formula & symmetry & system & observed & method & calculated VBM–CBM gap [eV] \\
\hline
Cd$_2$SSe & R3m & +5.4% [11-20]/[0001] shear strain & - & vdW-DF2 & 0.3 \\
wurtzite SiC & - & at 10 GPa & SiC (2H, P63mc) at ambient pressure: band gap = 3.2 eV & DFT (r2SCAN) & 2.6 \\